Calculated properties

initially bare rutile GeO2(110), after replacing 0.9 O per nm² by S, 1.07 nm² cell by r2SCAN+rVV10 (remark: from a provisional projection; sensitive to the slab's thickness) → initial-state average ICOHP of the back bonds to O left unbroken, for surface Ge that gains 1 added S neighbors -5.20 eV, back-bond strength as mean ICOHP after modification, intact Ge–O bonds of surface Ge bonded to 1 added S -5.10 eV
SrO-terminated, hydroxylated and reconstructed tetragonal SrTiO3(001) surface with two-Sr-bridging OH and lattice OH, after uptake of 5.0 HCl per nm², 1.21 nm² cell by r2SCAN+rVV10 (remark: a rebuilt layer, which a real surface needn't reach; from a provisional projection) → average ICOHP per intact Sr–O backbond prior to modification, for raised surface Sr coordinated to 3 added Cl -1.04 eV, bond-averaged ICOHP after modification between a lifted surface Sr bound to 3 added Cl and the O neighbours to which it is still back-bonded -0.92 eV
initially bare α-quartz SiO2(0001), closed by siloxane bridges, after replacing 7.0 O per nm² by S, 1.44 nm² cell by r2SCAN+rVV10 (remark: from a provisional projection) → initial-state average ICOHP of the back bonds to O left unbroken, for surface Si that gains 1 added S neighbors -9.09 eV, back-bond strength as mean ICOHP after modification, intact Si–O bonds of surface Si bonded to 1 added S -8.82 eV
hydroxylated (111) surface of bixbyite Y2O3 with 3.1 bridging OH groups per nm², following adsorption of 0.5 HCl per nm², 1.94 nm² cell by r2SCAN+rVV10 (remark: from a provisional projection) → initial-state average ICOHP of the back bonds to O left unbroken, for surface Y that gains 1 added Cl neighbors -3.33 eV, back-bond strength as mean ICOHP after modification, intact Y–O bonds of surface Y bonded to 1 added Cl -3.09 eV